At the HSE06 level, C14H12CuN4O4 (C2/c) shows a theoretical bandgap of 4.06 eV.